formula  space group  system  functional  remark  result
clean W(110)  -  reaction MoOCl4 → MoOCl3* + Cl*, 1.13 nm² cell, gas at 10 Pa  transition-state theory on r2SCAN+rVV10  this method missed its lab check on sticking probabilities; an upper limit; no saddle was found  log10 of net reaction events per site per second at 150 °C, disregarding competing reactions 4.2; log10 of net reaction events per site per second at 250 °C, disregarding competing reactions 4.2; log10 of net reaction events per site per second at 350 °C, disregarding competing reactions 4.1; log10 of net reaction events per site per second at 450 °C, disregarding competing reactions 4.1
an intermediate of the gas-phase protolysis TaCl5 + N2H4 → Ta(NH2NH)Cl4 + HCl  -  singlet, whose only reacting bonds are the old H-N and the new Ta-N  ωB97X-D3(BJ)  -  entropy with respect to the infinitely separated reactants (298 K, 1 bar) -163.7 J/(mol K); Cl–H bond length (additional bond between the reactants) 1.95 Å; Mayer bond order of the additional Cl–H bond between the two reactants 0.29; Hirshfeld charge of the first reactant fragment -0.34 e
substitutional Cl on the O site in amorphous Ga-Zn-O (Ga:Zn = 1:2)  -  at an O site originally bonded to Ga at 1.89 Å, Zn at 1.96 Å, Zn at 2.01 Å, Zn at 2.02 Å  HSE  a learned potential made the glass; not checked against measurements; one site in one model; the ion has left its site, so it's more like an interstitial near a neutral vacancy; includes a lasting rearrangement of the glass  (+/-) charge transition level below the CBM -0.43 eV
alpha-Al₂O₃  -  Ge atom occupying an Al lattice site (GeAl), charge +1, no free-carrier scattering, 1e20 defects/cm³  r2SCAN + T-matrix and Boltzmann transport  this method missed its lab check on dopants that give free carriers  mean inverse phonon lifetime at 2 THz from the defect mass difference alone 0.24 ns⁻¹; mean inverse phonon lifetime at 3 THz from the defect mass difference alone 1.6 ns⁻¹; mean inverse phonon lifetime at 4 THz from the defect mass difference alone 8.0 ns⁻¹; mean inverse phonon lifetime at 6 THz from the defect mass difference alone 140 ns⁻¹; mean inverse phonon lifetime at 8 THz from the defect mass difference alone 87 ns⁻¹; mean inverse phonon lifetime at 12 THz from the defect mass difference alone 39 ns⁻¹
clean Cu(111)  -  C atom (in C6H18N3Ti; bonded to 3 H and N; one of 6 alike) of the adsorbed product of the step Ti(NMe2)4 → Ti(NMe2)3* + NMe2*, coverage 1.14 per nm²  r2SCAN+rVV10  the product may have lower forms  r(C-H) 1.10 Å; r(C-N) 1.45 Å; height h above the top non-H atom of the adsorbate-free slab 3.2 Å
C substituting for Si at the (211) twin boundary in C11b WSi2  -  one solute atom per 0.85 nm²  RPBE  not checked against measurements  energy change on moving the solute from a substitutional site in bulk WSi₂ to the most stable segregation site -1.76 eV
amorphous indium gallium zinc oxide with an atomic ratio of In:Ga:Zn = 1:1:2  -  Ga atom (bonded to 4 O; 3.10 Å from the defect) at an O vacancy holding one H (charge -1; as H on metal; the missing O was bonded to 1 In and 2 Zn; nearest metals Zn at 1.6 Å, Zn at 1.9 Å, In at 2.0 Å, Zn at 3.0 Å and Zn at 3.1 Å)  r²SCAN  not checked against measurements; a learned potential made the glass; it may ionize in a larger cell; metals trap two of the electrons, and in HSE06 such forms are almost never as stable as charge +1; without the cell's charged background, about 0.2 eV higher per unit of positive charge; with the core hole its sign may differ  ΔEB(Ga 1s, initial state) with respect to the pristine-film Ga average -0.12 eV; Ga 1s binding energy shift in the initial-state approximation, relative to the same atom without the defect 0.01 eV
gas-phase dissociative electron attachment e⁻ + Zr(NH2)2(NMe2) → Zr(NH2)(NMe2) + NH2⁻  -  -  PBE0-D3(BJ)//ωB97X-D3(BJ)  not checked against measurements; a ground state's spin is unsure  thermochemical onset at 0 K 3.90 eV
aqueous cleavage of the Si-B bond of Si(OH)3-BH3⁻ (a cluster model of boron-doped silicon) by HF  -  3 further explicit waters, etchant at 1 mol/L, direct path with no adduct  ωB97M-V/SMD//B3LYP-D4  this method missed its lab check  gas-phase electronic contribution to ΔG‡ at 25 °C -48.3 kJ/mol; implicit-solvent correction to the activation free energy at 25 °C 74.7 kJ/mol; ΔZPE term of the free-energy barrier ΔG‡ at 25 °C 2.6 kJ/mol; thermal enthalpy contribution to the Gibbs free energy of activation at 25 °C -0.8 kJ/mol; −TΔS contribution to ΔG‡ at 25 °C 50.1 kJ/mol
clean Ru(0001) surface after uptake of 15.9 O atoms/nm²  -  reaction 1/2 O2(g) → O(surface), 0.76 nm² cell  RPBE//r2SCAN+rVV10  r2SCAN+rVV10 missed its lab check  cumulative average reaction energy up to this coverage, starting from zero -1.77 eV; mean energy change of the reaction on going from 11.9 nm⁻² to this coverage -0.97 eV
bare Mo(110)  -  bis(ethylbenzene)molybdenum adsorbed on a full inhibitor layer of bis(dimethylamino)dimethylsilane (bound by SiMe2(NMe2)2 → SiC6H17N2* + ½ H2; 2.0 per nm²), less one molecule per cell,, 1.54 nm² cell  rev-vdW-DF2//r2SCAN+rVV10  not checked against measurements; a structure isn't fully relaxed  energy change on adsorption of the intact molecule (negative if bound) -1.71 eV
gas-phase dissociation Mo(EtCp)2H → Mo(EtCp)H + EtCp  -  -  r2SCAN-D4//ωB97X-D3(BJ)  not checked against measurements; a ground state's spin is unsure  bond cleavage energy at 0 K 4.80 eV
AlMe2Cl adsorbed on α-cristobalite SiO2(101) with 4.9 single silanols per nm²  -  coverage 0.61 per nm², intact  RPBE-D3//r2SCAN+rVV10  the same calculation in r2SCAN+rVV10 missed its lab check; counts from the monomer, though the vapour can be largely dimers  E_ads (negative for stable adsorption) -1.13 eV
InGaZnO₄ in the amorphous phase  -  O atom (bonded to 2 In and 1 Ga; 3.92 Å from the defect) at an O vacancy holding two H (charge +2; as one H on metal and a hydroxyl; the missing O was bonded to 2 In, 1 Ga and 1 Zn; nearest metals Ga at 2.0 Å, In at 2.2 Å, Zn at 2.5 Å, In at 2.5 Å and Zn at 3.2 Å)  HSE06 on r2SCAN geometries  such values missed their lab check; a learned potential made the glass  ¹⁷O quadrupolar coupling constant C_Q 4.29 MHz
the reaction Ni(cyclo[CCHCHCHCH])* → Ni* + cyclo[CCHCHCHCH]* on Ni-terminated δ-Ni2Si(100) (axes b < a < c)  -  -  rev-vdW-DF2  this method missed its lab check; the saddle has no imaginary mode on a rigid slab  energy barrier for the surface reaction from the adsorbed initial state 0.71 eV
Ga DB backed by three N atoms near the interface of Si₃N₄ with the polar faces of GaN  -  0.6 Å into the GaN from interface 1, the Ga face, (0001), of GaN against Si3N4, total charge 0, reaction: among the atoms of Ga-H + HF, a step that breaks Ga-H, Ga-F, Si-F and N-H and forms Ga-F and H-H  HSE06 + transition-state theory with a kT/h prefactor  one path at one site in one model; a more direct path may be much lower; not checked against measurements  log10 of the forward rate constant (s⁻¹) from the ZPE-corrected barrier at 125 °C -5.5; log10 of the forward rate constant (s⁻¹) from the ZPE-corrected barrier at 400 °C 2.2; base-10 logarithm of the reverse rate constant (s⁻¹) including zero-point energy at 125 °C 0.6; base-10 logarithm of the reverse rate constant (s⁻¹) including zero-point energy at 400 °C 5.8
an extra Al atom in amorphous Ni60Nb40  -  relaxed from the largest voids, mean over sites  r²SCAN  this method missed its lab check; a learned potential made the glass; single hops understate the barrier to diffusion  lowest hopping barrier (single jump) 1.60 eV
Σ13 (111) twist grain boundary in fcc Rh  -  -  GGA-PBEsol  not checked against measurements; the work of separation may be too high  work of separation (W_sep) 4.18 J/m^2
gas-phase reaction Si(CH3)3(OC(CF3)(CHC(CF3)(O))) → Si(CH2)(CH3)(OC(CF3)(CHC(CF3)(O))) + CH4  -  -  r2SCAN-D4//PBE0-D3(BJ)  the same calculation in ωB97M-V missed its lab check on main-group barriers  single-step activation enthalpy at 298 K 319.1 kJ/mol
aqueous conversion of [Cu(C5H8NO2)(H2O)] (distorted T-shaped, singlet, ligand bound by 1 amine N and 1 carboxyl O) to [Cu(C5H8NO2)(H2O)3] (seesaw, singlet, ligand bound by 1 amine N)  -  balanced by liquid water; ligand, in any protonation state: L-prolinate  ωB97M-V/SMD//B3LYP-D4 with no outer waters  not checked against measurements  standard Gibbs energy change (ΔG°, 25 °C) 30.2 kJ/mol
a 5-atom W cluster on bare TiN(100)  -  lowest flat-lying form  r2SCAN+rVV10  -  shortest W-W distance in the cluster 2.41 Å; nearest-neighbour distance to surface N 1.96 Å; Σq_Bader over the cluster atoms 0.28 e; Hirshfeld-partitioned net spin moment on the supported cluster 2.2 μB; cluster/support interaction energy with the isolated cluster kept at its adsorbed geometry (positive for attraction) 14.26 eV
cubic AsGa  -  Be atom occupying a Ga lattice site (BeGa), charge -1  HSE  -  Be-As bond length (4 nearest As atoms) 2.29 Å; Be–As bond-stretching force constant (4 nearest As neighbours) 3.9 eV/Å²
AlPt  P2₁3  isolated 1.71 nm thick (100) slab, 14 atomic layers, both faces Al/Pt-terminated and cut 0.92 Å above the next Al/Pt layer  PBEsol on rescaled r2SCAN geometries  not checked against measurements  energy ΔE above the bulk crystalline phase (T = 0 K) 0.174 eV/atom; effective surface energy γ_eff at 0 K (excess energy per nominal area) 1.65 J/m^2
gas-phase ligand exchange CoCp(CO)2 + AlH3 → CoH(CO)2 + AlH2Cp  -  -  ωB97X-D3(BJ)  -  entropy of reaction at 298 K and 1 bar 64.9 J/(mol K); zero-point energy correction to the reaction enthalpy -6.7 kJ/mol
CH₃CH(CH₂)CH₃(ads) on Al₃Sc(111) with Al/Sc termination  -  -  rev-vdW-DF2  -  d(C_ads–Al_surf), shortest 2.19 Å; d(C_ads–Sc_surf), shortest 2.56 Å; d(H_ads–Sc_surf), shortest 2.05 Å; longest C–C bond in the adsorbed species 1.54 Å; C–H bond length in the adsorbate 1.14 Å
bilayer of a-HfO₂ on top of a-InGaZnO₄  -  O vacancy with added 2 F (charge 0; 0.8 Å into the amorphous HfO2 from the interface; nearest its centre are O at 0.8 Å, Hf at 1.8 Å and F at 1.8 Å) in a stack  PBEsol on HSE06 geometries  atoms' shifts narrowly missed their lab check; one small model of the interface; includes a wider rearrangement of the stack; atoms move off their sites  defect-induced initial-state O 1s core-level shift for one atom 3.0 Å from the defect center 0.02 eV; defect-induced initial-state Hf 4f core-level shift for one atom 3.1 Å from the defect center 0.27 eV; defect-induced initial-state O 1s core-level shift for one atom 3.5 Å from the defect center -0.17 eV; defect-induced initial-state O 1s core-level shift for one atom 3.7 Å from the defect center 0.00 eV; defect-induced chemical shift of the oxygen 1s binding energy (initial state, one atom, lower-valued of 2 environments at 3.9 Å from the defect centre) 0.00 eV; defect-induced O 1s BE shift without final-state effects (one atom 3.9 Å from the defect center, higher signed value of the 2 site types there) 0.25 eV
beta-Si3N4  P63/m  B on Si's site next to P on Si's site, charge +1, spin 1/2, about C1 symmetry, nucleus: N with 3 Si at 1.74 to 1.75 Å, 2.77 Å from the atom with the most spin  DD-PBE0 on HSE06 geometries  -  isotropic ¹⁴N hfcc 7.80 MHz; nitrogen-14 anisotropic hyperfine parameter (A∥ − a)/2 5.79 MHz; ¹⁴N quadrupole coupling constant e²qQ/h -1.40 MHz; net unpaired spin inside the atomic Voronoi polyhedron 0.101 electrons
gaseous NiHBr  -  -  PBE0-D3(BJ)  -  Ni-H internuclear separation (center-ligand) 1.509 Å; Ni-Br internuclear separation (center-ligand) 2.240 Å; intrinsic atomic orbital charge on the central Ni 1.00 e; QTAIM charge on the central Ni 0.85 e
Ge(100) slab with F surface coverage of 6.3 atoms per square nanometre, built from the bare p(2×2) surface with buckled dimers  -  1.28 nm² cell  HSE06//r2SCAN+rVV10  r2SCAN+rVV10 missed its lab check on level shifts  vacuum-referenced valence-band maximum (VBM) of the slab -7.54 eV; LUMO energy of the slab with respect to the vacuum level -5.86 eV
gaseous AlH(NMe2)⁻  -  anion of: (dimethylamido)hydridoaluminium  ωB97M-V//ωB97X-D3(BJ)  -  spin degeneracy of the electronic ground state 1
Hf₀.₅Zr₀.₅O₂:Ce (Pca2₁, Ce on 12.5% of cation sites)  -  (001) film at -2% biaxial strain, one quasi-random Hf14Zr14Ce4O64 cell  r2SCAN+rVV10  -  volume/cation 33.61 Å3; average polar distortion amplitude per anion, measured from the fluorite positions 0.277 Å; average biaxial film stress σf (compressive negative) -9.3 GPa
TS1 for Si–O bond cleavage in Si(OH)₃-OSiH₃ (SiO₂ cluster model) by aqueous OH⁻  -  3 further explicit waters, etchant at 1 mol/L, associative path; at this point: Si-O forms and H transfer  B3LYP-D4/C-PCM  -  Si–O(leaving group) distance 1.670 Å; imaginary-mode frequency νi (magnitude) 203 cm-1; Si···O distance for the bond being formed 2.352 Å; entering group–reaction centre–leaving group angle 177 deg